First-principles data

MoZr2Ge2 (space group No. 127) | AM05 | theoretical band gap Eg: 0.00 eV